MnFe3B4 [Pc] by r2SCAN (remark: doubtful: it includes the strain energy of another functional's geometry) -> mixing energy relative to MnB and FeB in the I41/amd structure -18.34 meV atom⁻¹